DFT results

TaAu<sub>4</sub> (space group I4/mmm) was studied in HSEsol, where its volume equals 17.0 Å^3/atom.
La4CoBi2 (space group I4/mmm) was studied in DFT-r2SCAN, where its volume equals 32.2 Å^3/atom.